{"formula": "YV4Fe8", "sg": "I4/mmm, no. 139", "xc": "r²SCAN", "N(EF) [per eV per atom]": 0.54}
{"formula": "BaSrNi2O6", "sg": "P-6m2, no. 187", "xc": "r²SCAN+U", "modulus of the strontium nuclear quadrupole coupling e²Qq/h [MHz]": 51.0, "max. NQR freq. (Sr) [MHz]": 8.50, "electric field gradient Vzz at Ni [×10²¹ V/m²]": 1.46, "EFG asymmetry parameter η at the Ni site": 0.00, "modulus of the nickel nuclear quadrupole coupling e²Qq/h [MHz]": 5.70, "max. NQR freq. (Ni) [MHz]": 2.85}